* ZrSi2O6 (space group C2/c): G0W0 with the Bethe-Salpeter equation (from r2SCAN) G0W0-BSE energy of the first direct exciton 6.66 eV, calculated binding energy of the exciton associated with the optical gap 1.83 eV
* Mg2Rh3Si (space group Cmmm), (100) face: DFT-r2SCAN vacuum work function 4.30 eV
* FeCrTeO6 (space group P42nm): DFT-r2SCAN magnetization M 0.22 μ_B/atom
* CuPN2 (space group I-42d), element: Cu: r2SCAN, harmonic 1D u_rms(Cu) at 298 K (r2SCAN) 0.091 Å
* Al4SnO8 (space group C2/m): DFT-HSE06 calculated direct gap Eg^dir 5.55 eV, calculated Eg (with SOC) 5.47 eV
* Ba2CdAs2 (space group Cmc21): HSE06+D3 calculated direct gap Eg^dir 1.18 eV, ρ 5.79 g/cc, decomposition energy ΔEd (compound minus competing phases) -49 meV atom⁻¹
* GaAlN2 (space group P3m1): DFT-r2SCAN formation energy from the elements -1.13 eV/atom
* SrIr2Al3 (space group P6/mmm): DFT-r2SCAN atomic volume 18.3 Å^3/atom
* Ge3Se4 (space group I222): r2SCAN+rVV10 magnetization M 0.00 μ_B/atom
* ordered Sn0.125Ge0.875Te (space group Fm-3m): r2SCAN+rVV10 formation energy from the elements -0.05 eV/atom
* Fe4O5 (space group Cmcm), (130) face: DFT-r2SCAN γ_surf 0.96 J m⁻²
* Ba2TeCl2 (space group P-3m1): diffusion Monte Carlo on cohesion (with LDA's fixed nodes) DMC atomization energy per atom 4.47 eV/atom
* TiTa8 (space group I4/mmm), (101) face: DFT-r2SCAN γ_surf 2.58 J m⁻²
* C14 TaFe2: DFT-r2SCAN B0 194 GPa
* CoNi4Be (space group P4/mmm): DFT-r2SCAN shear modulus G 106 GPa, modulus of elasticity in tension 272 GPa
* CaHgZn2Te4 (space group I-42m), (103) face: r2SCAN+rVV10 γ_surf 0.37 J m⁻²
* TaMn2B4 (space group Immm): r2SCAN+DMFT at 600 K with a fixed double counting magnetic-ion share of the DMFT DOS at the gap edge where that share is smaller (0 if gapless or if a wide band sets the gap) 0.00 %, DMFT average long-lived local moment per Mn atom 1.52 Bohr magnetons
* GePN3 (space group P21), (20-1) face: DFT-r2SCAN γ_surf 1.52 J m⁻²
* Mg5Te4Se (space group I4/mmm): DFT-r2SCAN magnetization M 0.00 μ_B/atom
* AgZn2AlTe4 (space group I-42m): DFT-r2SCAN magnetization M 0.00 μ_B/atom
* La6UO12 (space group R-3): DFT-HSE06 calculated direct gap Eg^dir 3.98 eV, ρ 6.68 g/cc, decomposition energy ΔEd (compound minus competing phases) -68 meV atom⁻¹
* TiSbTe (space group Immm): r2SCAN+rVV10 ρ 7.16 g/cc, cohesive energy Ec 4.02 eV/atom, DOS at EF 0.146 per eV per atom
* Ti4Sn (space group P21/m): DFT-r2SCAN calculated VBM–CBM gap 0.00 eV
* CaAl2Si2 (space group P-3m1): DFT-r2SCAN magnetization M 0.00 μ_B/atom